Computed values

Calculations on the Ge–vacancy pair (Ge_Si–Vac_Si) in silicon (Si) (charge +1, spin 1/2, about Cs symmetry, nucleus: Si with 3 Si at 2.34 to 2.37 Å and 1 Ge at 2.40 Å, 5.99 Å from the atom with the most spin) with PBEsol on HSE06 geometries (remark: sensitive to the k-mesh) yield a net spin on the atom (in its Voronoi cell) of 0.036 electrons.
With DD-PBE0 on HSE06 geometries, we obtain for a Co interstitial defect (Co_i) in monoclinic hafnia (P21/c) (charge +1, spin 1, about Ci symmetry, nucleus: Hf with 7 O at 2.04 to 2.24 Å, 3.79 Å from the atom with the most spin, mean of 2 alike) a net spin on the atom (in its Voronoi cell) of 0.002 electrons.
With DD-PBE0 on HSE06 geometries, we obtain for interstitial O in 4H-SiC (P63mc) (4H polytype, charge +1, spin 1/2, about Cs symmetry, nucleus: Si with 4 C at 1.81 to 1.87 Å, 1.81 Å from the atom with the most spin, mean of 2 alike) a net spin on the atom (in its Voronoi cell) of 0.008 electrons.
Calculations on the Mg–H complex (Mg_Si–H_i) in beta-silicon nitride (charge 0, spin 1/2, about Cs symmetry, nucleus: Si with 4 N at 1.74 Å, 3.3 Å from the atom with the most spin, mean of 2 alike) with DD-PBE0 on HSE06 geometries yield a net spin on the atom (in its Voronoi cell) of -0.001 electrons.
Calculations on the C–O complex (C_Si–O_i) in low quartz (silicon dioxide) (charge -1, spin 1/2, about C1 symmetry, nucleus: Si with 5 O at 1.64 to 1.84 Å, 1.64 Å from the atom with the most spin) with HSE06 (remark: this charge is never the stable one) yield a net spin on the atom (in its Voronoi cell) of -0.017 electrons, a net s spin on the atom (in its PAW sphere) of -0.005 electrons, a net p spin on the atom (in its PAW sphere) of -0.011 electrons and a net d spin on the atom (in its PAW sphere) of -0.004 electrons.